DFT results

According to optB88-vdW on rev-vdW-DF2 geometries, an ordered monolayer of the carboxylic acid C9H18O2 (R-COOH → RCOO* + ½ H2, R = octyl) on bare Ir(111) substrate (3.93 molecules/nm², 1 per cell) (remark: not checked against measurements; noisy by about 0.05 eV) has a work function of the uncoated surface of 5.77 eV.